MACE-MPA-0+D3(BJ) (machine-learned potential) gives a neutral Te-on-Zn antisite (Te(Zn)) in Cd3ZnTe2Se2 in Cmm2, no. 35 (vs. pure elements, 32 atoms/cell) a defect formation energy of 2.0 eV.
DFT (PBE) gives the (0001) surface of GdCl3 in P63/m (4.1 Å film) a specific surface energy of 0.0 J m⁻².
PBE+D3(BJ) predicts that a sheet of MgPbO2 in P4mm (4 layers) (remark: doubtful) has a conduction band minimum below the vacuum level of 2.7 eV.
PBE+D3(BJ) gives the (001) facet of α-cristobalite silicon(IV) oxide (film thickness 7.0 Å) (remark: doubtful: it includes the strain energy of another functional's geometry) a specific surface energy of 2.1 J m⁻². When SiO2 (amorphous) is measured, the mean surface energy is 0.26 J/m² (296 K, total surface energy, anhydrous, heat of solution).
DFT-LDA gives the (11-20) surface of Nb2C in P-3m1 (12.5 Å film) a D(E) averaged from about 0.2 eV below to about 0.2 eV above E_F of 0.573 states/eV per atom.
DFT (r2SCAN) gives Al on the Si site (Al(Si)) (site 2 of 2) in ordered Si0.5Ge0.5 in P63mc, no. 186 (on 1 of 16 sublattice sites) an energy of substitution of 0.5 eV.
rev-vdW-DF2 predicts that WHfS4 in P-6m2, no. 187 (remark: doubtful) has a D(E) averaged from about 0.4 eV below to about 0.4 eV above E_F of 0.152 states/eV per atom.
DFT (PBE) predicts that the (110) surface of MoRu2Al in Fm-3m (4.3 Å film) has an E_vac − E_F of 4.8 eV.
vdW-DF-cx gives the (11-20) facet of Be3ZnS2Te2 in R3m, no. 160 (film thickness 3.8 Å) a VBM depth below vacuum of 6.1 eV.
DFT (PBE) predicts that Zr2CO in R-3m, no. 166 has a ΔH_f of -1.8 eV per atom.
RPBE gives the (001) facet of monoclinic hafnium(IV) oxide in P21/c, no. 14 (film thickness 7.9 Å) a conduction band minimum below the vacuum level of 2.5 eV. In experiments on HfO2 (phase not stated), the electron affinity is 2.7 eV.
HSE06@PBE predicts that CdHg3Br8 in Pmm2 has a calculated energy gap of 2.6 eV.
DFT (r2SCAN) gives In5AlAs5P in Pmm2, no. 25 an average nearest-neighbor distance around As (CN = 4) of 2.615 Å.
DFT (PBEsol) gives NbMo2 in P-3m1, no. 164 a c33 of 341.3 GPa, a c44 of 124.7 GPa and a Poisson's ratio (Voigt–Reuss–Hill average) of 0.316.
DFT-LDA predicts that the (100) surface of γ-TiCu in P4/nmm (4.7 Å film) has a specific surface energy of 2.7 J m⁻².
DFT-LDA predicts that a two-dimensional structure of ordered W0.5Mo0.5Te2 in Pmmn, no. 59 (2 layers thick) has a VBM depth below vacuum of 5.0 eV.
r²SCAN+SOC predicts that the (11-20) facet of TiHfCN in R3m, no. 160 (film thickness 4.7 Å) has an E_vac − E_F of 3.5 eV.
DFT (PBEsol) gives the (0001) facet of rh-diindium trioxide (film thickness 7.3 Å) a nearest-neighbor distance averaged over all atoms of 2.068 Å, a slab thickness between the outermost nuclei of 4.911 Å and a minimum nearest-neighbour distance of 1.993 Å.
HSE06@PBE predicts that the (010) facet of HfSnO4 in Cmmm, no. 65 (film thickness 13.8 Å) has a calculated energy gap of 3.5 eV.
DFT (PBEsol) predicts that the (100) facet of NbSiAs in P4/nmm, no. 129 (film thickness 10.4 Å) has a specific surface energy of 2.1 J m⁻².
DFT (PBE) predicts that the (100) facet of PdNiGeSi in Pmn21, no. 31 (film thickness 3.4 Å) has a specific surface energy of 1.1 J m⁻².
DFT-LDA predicts that MnS in Fm-3m has a D(E) averaged from about 0.2 eV below to about 0.2 eV above E_F of 0.779 states/eV per atom, an average Fermi velocity of 5.649 10⁵ m/s, a spin polarization around the Fermi energy of -28.41 % and a highest spin moment of any atom of 3.183 μ_B. Experiment gives MnS (α, Fm-3m) an ordered moment of 5 μB (for Mn, 4.2 K).
DFT (r2SCAN) gives Cu on the Mg site (Cu(Mg)) in cubic perovskite potassium trifluoromagnesate in Pm-3m, no. 221 (on 1 of 7 sublattice sites) a net spin magnetisation per cell of 1 μ_B and a highest spin moment of any atom of 0.792 μ_B.
DFT-LDA gives a (110) film of GaSb (about 9 Å thick, with As for the outermost Sb) a conduction band minimum below the vacuum level of 4.4 eV.
optB88-vdW predicts that a sheet of WMoS2Se2 in Cm (2 layers) has a hole effective mass (harmonic mean over directions) of 1.324 m_e.
DFT-LDA predicts that the (11-20) facet of ilmenite-type magnesium metasilicate (film thickness 7.1 Å) has a VBM depth below vacuum of 6.9 eV.
DFT (PBEsol) gives the (11-20) facet of wurtzite aluminium nitride in P63mc, no. 186 (film thickness 9.4 Å) a calculated minimum direct band gap of 3.011 eV. Experimentally, bulk AlN (P63mc) has a band gap of 5.9 eV.
DFT (PBEsol) gives the (11-20) facet of PtNi2Si6 in P-3m1, no. 164 (film thickness 3.9 Å) (remark: doubtful: it includes the strain energy of another functional's geometry) a specific surface energy of 1.5 J m⁻².
DFT (PBEsol) gives the (010) facet of Al6As2PSb3 in Cm, no. 8 (film thickness 12.5 Å) a calculated energy gap of 0.6 eV.
PBE+D3(BJ) gives the (11-20) facet of ordered Cs0.5K0.5Br in P-3m1, no. 164 (film thickness 4.7 Å) a conduction band minimum below the vacuum level of 1.8 eV.
DFT (r2SCAN) predicts that F on the O site (F(O)) (site 2 of 3) in Cs2Al2As2O7 in C2, no. 5 (on 1 of 14 sublattice sites) has an a-axis length of 11.32 Å, a b-axis lattice constant of 9.007 Å, a unit-cell edge length c of 5.547 Å, an average distance from the dopant site to its 2 nearest neighbors of 1.825 Å and a change in cell volume per atom of 0.438 %.
RPBE gives GaAl2PAs2 in I-4m2, no. 119 a calculated minimum direct band gap of 1.399 eV.